Simulation summary

crystal	system	functional	shortest adsorbate-to-substrate Rh–Al bond distance [Å]	shortest bond between an Rh atom of the adsorbate and an Rh atom of the surface [Å]	shortest adsorbate-to-substrate N–Rh bond distance [Å]	shortest adsorbate-to-substrate C–Rh bond distance [Å]	d_max(C-N) within the adsorbate [Å]	adsorbate C–C bond length [Å]
Rh(Me-amd)(CO) adsorbed on Al/Rh-terminated RhAl(110)	Me-amd: N,N'-dimethylacetamidinate	rev-vdW-DF2	2.36	2.73	2.16	2.12	1.48	1.51